Calculated properties

O vacancy with added F near the amorphous HfO₂/amorphous In₂O₃ interface, 6.5 Å into the a-In₂O₃ from interface 1 / HISS (remark: one site in one model; a lower structure may be missing; not checked against measurements) / binding energy of F relative to a free F atom (positive if bound), Fermi level at the VBM of amorphous In₂O₃: 2.75 eV / binding energy of F relative to a free F atom (positive if bound), Fermi level at midgap of amorphous In₂O₃: 4.23 eV / binding energy of F relative to a free F atom (positive if bound), Fermi level at the CBM of amorphous In₂O₃: 5.71 eV
O vacancy with added F near the amorphous HfO₂/amorphous InGaZn₄O₇ interface, 6.7 Å into the a-InGaZn₄O₇ from interface 1 / hybrid DFT (HSE06) (remark: one site in one model; a lower structure may be missing; not checked against measurements) / binding energy of F relative to a free F atom (positive if bound), Fermi level at the VBM of amorphous InGaZn₄O₇: 1.81 eV / binding energy of F relative to a free F atom (positive if bound), Fermi level at midgap of amorphous InGaZn₄O₇: 3.05 eV / binding energy of F relative to a free F atom (positive if bound), Fermi level at the CBM of amorphous InGaZn₄O₇: 4.28 eV
O vacancy with added F near the interface of SiO2 on the polar faces of 4H-SiC, 0.9 Å deep in amorphous SiO₂ measured from interface 1, SiO₂ on the (0001) Si face of 4H-SiC / HISS (remark: one site in one model; the passivant doesn't stay bonded at the defect; not checked against measurements) / Eb vs. free F atom (EF = Ec of 4H-SiC, > 0 if bound): 4.47 eV
Al on Ga's site with added F near the interface of amorphous SiO₂ on amorphous InGaZnO₄ (model 2), 4.1 Å into the a-InGaZnO₄ from interface 1 / DFT (r2SCAN) (remark: one site in one model; includes a wider rearrangement of the stack; not checked against measurements) / binding energy of F relative to a free F atom (positive if bound), Fermi level at the VBM of amorphous InGaZnO₄: 2.51 eV / binding energy of F relative to a free F atom (positive if bound), Fermi level at midgap of amorphous InGaZnO₄: 2.86 eV / binding energy of F relative to a free F atom (positive if bound), Fermi level at the CBM of amorphous InGaZnO₄: 3.62 eV
O vacancy with added F near the amorphous HfO₂/amorphous InGaZnO₄ interface, 1.1 Å into the a-HfO₂ from interface 1 / DFT (r2SCAN) (remark: one site in one model; includes a wider rearrangement of the stack; not checked against measurements) / binding energy of F relative to a free F atom (positive if bound), charge state +1 before and after binding: 7.55 eV
Ga dangling bond (backed by three As) with added F near the interface of Al2O3 on In0.5Ga0.5As(110), depth 0.8 Å in In₀.₅Ga₀.₅As, interface 2 = lower (110) In₀.₅Ga₀.₅As face meeting Al₂O₃ / HISS (remark: one site in one model; the site was built around H, so may be tight; a lower structure may be missing; a nearby site is lower; a lower state of another sort isn't counted; not checked against measurements) / binding energy of F relative to a free F atom (positive if bound), charge state 0 before and after binding: 5.38 eV / binding energy of F in the p-type limit (EF at the In₀.₅Ga₀.₅As VBM, free-atom reference, positive if bound): 3.95 eV / fluorine binding energy referenced to the isolated atom (Fermi energy at the center of the In₀.₅Ga₀.₅As bandgap, positive if favorable): 4.37 eV / F removal energy referenced to the free atom at EF = Ev + Eg of In₀.₅Ga₀.₅As (positive if bound): 4.79 eV
fluorine–oxygen-vacancy complex in the vicinity of the Si(001)–HfO₂ interface, 0.3 Å into the amorphous HfO2 from interface 1, the upper (001) face of Si against HfO2 / hybrid DFT (HSE06) (remark: one site in one model; the defect moves or rebonds away from this site; a nearby site is lower; not checked against measurements) / binding energy of F relative to a free F atom (positive if bound), charge state 0 before and after binding: 4.04 eV / fluorine binding energy referenced to the free atom for a Fermi level at the silicon valence band edge (positive when bound): 5.65 eV / binding energy Eb with respect to a free F atom (EF at Si mid-gap, Eb > 0 if bound): 5.09 eV / binding energy referenced to a single F atom in vacuum (n-type limit with EF at the Si CBM, positive for exothermic binding): 4.53 eV
O vacancy with added F near the amorphous Al₂O₃/amorphous InGaZnO₄ interface, 2.5 Å into the a-InGaZnO₄ from interface 2 / DFT (r2SCAN) (remark: one site in one model; not checked against measurements) / binding energy of F relative to a free F atom (positive if bound), Fermi level at the CBM of amorphous InGaZnO₄: 5.17 eV
a Si dangling bond (backed by two Si and one Ge) with added F near the interface of HfO2/SiO2 on Si0.5Ge0.5(001) strained to Si, 0.6 Å into the Si0.5Ge0.5 from interface 1, the upper (001) face of Si0.5Ge0.5 against SiO2 / HISS (remark: one site in one model; the site was built around H, so may be tight; a lower structure may be missing; not checked against measurements) / binding energy of F relative to a free F atom (positive if bound), charge state 0 before and after binding: 5.78 eV / binding energy of F in the p-type limit (EF at the Si₀.₅Ge₀.₅ VBM, free-atom reference, positive if bound): 5.78 eV / fluorine binding energy referenced to the isolated atom (Fermi energy at the center of the Si₀.₅Ge₀.₅ bandgap, positive if favorable): 5.78 eV / F removal energy referenced to the free atom at EF = Ev + Eg of Si₀.₅Ge₀.₅ (positive if bound): 5.41 eV
a Si dangling bond (backed by two Ge and one Si) with added F near the interface of HfO2/SiO2 on Si0.75Ge0.25(001) strained to Si, 0.6 Å into the Si0.75Ge0.25 from interface 4, the lower (001) face of Si0.75Ge0.25 against SiO2 / HISS (remark: one site in one model; the site was built around H, so may be tight; a lower structure may be missing; not checked against measurements) / binding energy of F relative to a free F atom (positive if bound), charge state 0 before and after binding: 5.49 eV / binding energy of F in the p-type limit (EF at the Si₀.₇₅Ge₀.₂₅ VBM, free-atom reference, positive if bound): 5.49 eV / fluorine binding energy referenced to the isolated atom (Fermi energy at the center of the Si₀.₇₅Ge₀.₂₅ bandgap, positive if favorable): 5.49 eV / F removal energy referenced to the free atom at EF = Ev + Eg of Si₀.₇₅Ge₀.₂₅ (positive if bound): 5.12 eV
fluorine–oxygen-vacancy complex in the vicinity of the Si(001)–Si₄O₅N₂ interface, 0.3 Å into the a-Si₄O₅N₂ from interface 1 / HISS (remark: one site in one model; its depth differs with its charge; not checked against measurements) / fluorine binding energy referenced to the free atom for a Fermi level at the silicon valence band edge (positive when bound): 5.25 eV
an N dangling bond (backed by two Si) with added F near the interface of Si3N4 on Si(001), 0.6 Å into the amorphous Si3N4 from interface 2 / hybrid DFT (HSE06) (remark: one site in one model; the site was built around H, so may be tight; a lower structure may be missing; not checked against measurements) / fluorine binding energy referenced to the free atom for a Fermi level at the silicon valence band edge (positive when bound): 0.86 eV / binding energy Eb with respect to a free F atom (EF at Si mid-gap, Eb > 0 if bound): 0.30 eV / binding energy referenced to a single F atom in vacuum (n-type limit with EF at the Si CBM, positive for exothermic binding): -0.27 eV
Ga dangling bond (backed by three N) with added F near the interface of SiO2 on the polar faces of GaN, 0.6 Å deep in GaN, interface 1, Ga-face (0001) GaN/SiO₂ / hybrid DFT (HSE06) (remark: one site in one model; the site was built around H, so may be tight; a lower structure may be missing; not checked against measurements) / binding energy of F relative to a free F atom (positive if bound), charge state 0 before and after binding: 5.29 eV / binding energy of F in the p-type limit (EF at the GaN VBM, free-atom reference, positive if bound): 2.36 eV / fluorine binding energy referenced to the isolated atom (Fermi energy at the center of the GaN bandgap, positive if favorable): 3.96 eV / F removal energy referenced to the free atom at EF = Ev + Eg of GaN (positive if bound): 5.29 eV
O vacancy with added F near the amorphous Al₂O₃/amorphous In₃GaZn₂O₈ interface, 0.6 Å into the a-In₃GaZn₂O₈ from interface 2 / HISS (remark: one site in one model; a lower structure may be missing; not checked against measurements) / binding energy of F relative to a free F atom (positive if bound), Fermi level at the VBM of amorphous In₃GaZn₂O₈: 3.26 eV / binding energy of F relative to a free F atom (positive if bound), Fermi level at midgap of amorphous In₃GaZn₂O₈: 4.85 eV / binding energy of F relative to a free F atom (positive if bound), Fermi level at the CBM of amorphous In₃GaZn₂O₈: 6.44 eV
Si dangling bond (backed by two O and one Ge) with added F near the interface of SiO2 on Ge(001), 1.1 Å into the a-SiO₂ from interface 2 / hybrid DFT (HSE06) (remark: one site in one model; a nearby site is lower; a lower state of another sort isn't counted; the site was built around H, so may be tight; a lower structure may be missing; not checked against measurements) / binding energy of F relative to a free F atom (positive if bound), charge state 0 before and after binding: 6.42 eV
O vacancy with added F near the amorphous HfO₂/amorphous In₃GaZn₂O₈ interface, 1.2 Å into the a-In₃GaZn₂O₈ from interface 1 / DFT (r2SCAN) (remark: one site in one model; not checked against measurements) / binding energy of F relative to a free F atom (positive if bound), charge state +1 before and after binding: 5.68 eV
O vacancy with added F near the amorphous Al₂O₃/amorphous InGaZn₄O₇ interface, 5.2 Å into the a-Al₂O₃ from interface 1 / hybrid DFT (HSE06) (remark: one site in one model; a nearby site is lower; a lower state of another sort isn't counted; includes a wider rearrangement of the stack; a lower structure may be missing; not checked against measurements) / binding energy of F relative to a free F atom (positive if bound), Fermi level at the VBM of amorphous InGaZn₄O₇: 2.46 eV / binding energy of F relative to a free F atom (positive if bound), Fermi level at midgap of amorphous InGaZn₄O₇: 3.70 eV / binding energy of F relative to a free F atom (positive if bound), Fermi level at the CBM of amorphous InGaZn₄O₇: 4.93 eV
near-interface O vacancy with F incorporated in an amorphous Al₂O₃/bixbyite In₂O₃(001) stack, 5.2 Å into the a-Al₂O₃ from interface 1 / HISS (remark: one site in one model; the defect moves or rebonds away from this site; includes a wider rearrangement of the stack; not checked against measurements) / binding energy of F relative to a free F atom (positive if bound), charge state +1 before and after binding: 7.60 eV / binding energy relative to an isolated F atom with the Fermi level at the conduction band minimum of bixbyite In₂O₃ (positive = bound): 7.60 eV
Ga dangling bond (backed by three N) with added F near the interface of SiO2 on the polar faces of Al0.25Ga0.75N, 0.6 Å inside Al₀.₂₅Ga₀.₇₅N from interface 1, where its (0001) metal face meets SiO₂ / hybrid DFT (HSE06) (remark: one site in one model; the site was built around H, so may be tight; a lower structure may be missing; the passivant also bonds to other atoms; not checked against measurements) / binding energy of F relative to a free F atom (positive if bound), charge state 0 before and after binding: 5.34 eV / binding energy of F in the p-type limit (EF at the Al₀.₂₅Ga₀.₇₅N VBM, free-atom reference, positive if bound): 2.26 eV / fluorine binding energy referenced to the isolated atom (Fermi energy at the center of the Al₀.₂₅Ga₀.₇₅N bandgap, positive if favorable): 4.12 eV / F removal energy referenced to the free atom at EF = Ev + Eg of Al₀.₂₅Ga₀.₇₅N (positive if bound): 5.34 eV
nitrided SiO₂ layer on Si(001), Si dangling bond (backed by three Si, a model of the Pb1 centre) with added F near the interface, 0.6 Å from interface 2 on the Si side / DFT (r2SCAN) (remark: one site in one model; the site was built around H, so may be tight; a lower structure may be missing; not checked against measurements) / binding energy of F relative to a free F atom (positive if bound), charge state 0 before and after binding: 5.82 eV / fluorine binding energy referenced to the free atom for a Fermi level at the silicon valence band edge (positive when bound): 5.82 eV / binding energy Eb with respect to a free F atom (EF at Si mid-gap, Eb > 0 if bound): 5.82 eV / binding energy referenced to a single F atom in vacuum (n-type limit with EF at the Si CBM, positive for exothermic binding): 5.68 eV
O vacancy with added F near the amorphous HfO₂/amorphous InGa₃Zn₂O₈ interface, 1.0 Å into the a-HfO₂ from interface 1 / DFT (r2SCAN) (remark: one site in one model; includes a wider rearrangement of the stack; not checked against measurements) / binding energy of F relative to a free F atom (positive if bound), charge state +1 before and after binding: 7.25 eV
undercoordinated C site (three Si neighbors, one dangling bond) to which F has been added near the boundary between Al₂O₃ and 4H-SiC(0001), d = 1.0 Å into 4H-SiC, interface 2: Al₂O₃/C-face 4H-SiC(0001̄) / HISS (remark: one site in one model; the site was built around H, so may be tight; a lower structure may be missing; not checked against measurements) / binding energy of F relative to a free F atom (positive if bound), charge state 0 before and after binding: 4.15 eV / binding energy with respect to free atomic fluorine (positive when bound) for EF at the valence band edge of 4H-SiC: 4.15 eV / binding energy relative to an isolated F atom with the Fermi level at midgap of 4H-SiC (positive = bound): 5.09 eV / Eb vs. free F atom (EF = Ec of 4H-SiC, > 0 if bound): 6.93 eV
O vacancy with added F near the interface of La-doped HfO2/SiO2 on Si(001), 0.2 Å into the amorphous HfO2 from interface 2, the first interface of SiO2 with HfO2 / hybrid DFT (HSE06) (remark: one site in one model; includes a wider rearrangement of the stack; a lower structure may be missing; not checked against measurements) / fluorine binding energy referenced to the free atom for a Fermi level at the silicon valence band edge (positive when bound): 3.96 eV / binding energy Eb with respect to a free F atom (EF at Si mid-gap, Eb > 0 if bound): 4.52 eV / binding energy referenced to a single F atom in vacuum (n-type limit with EF at the Si CBM, positive for exothermic binding): 5.09 eV
dangling bond on a Ge atom back-bonded to three Ge atoms, with F added, near the interface between Al₂O₃ and Ge(001), interface 2 (lower Ge(001) face in contact with Al₂O₃), 0.5 Å into the Ge / hybrid DFT (HSE06) (remark: one site in one model; the site was built around H, so may be tight; a lower structure may be missing; the defect moves or rebonds away from this site; not checked against measurements) / binding energy of F relative to a free F atom (positive if bound), charge state 0 before and after binding: 4.31 eV / fluorine binding energy referenced to the free atom for a Fermi level at the germanium valence band edge (positive when bound): 4.31 eV / binding energy Eb with respect to a free F atom (EF at Ge mid-gap, Eb > 0 if bound): 4.06 eV / binding energy referenced to a single F atom in vacuum (n-type limit with EF at the Ge CBM, positive for exothermic binding): 3.72 eV